Simulation summary

PET-OMAD-S+D3(BJ) (machine-learned potential) gives rhombohedral Ga2InB2P5 in R3m, No. 160 a formation energy from the elements of -0.06 eV per atom.
WC predicts that Al2S2Se in I41md has a formation energy from the elements of -1.03 eV per atom.